First-principles data

HISS run on Nb2Ta2AsP7 (P1, no. 1) finished: calculated band gap = 0.0 eV
r2SCAN run on Pd2SrSb2, (100) slab, thickness ~14 Å, Cu replacing the outermost Pd atoms finished: calculated band gap = 0.0 eV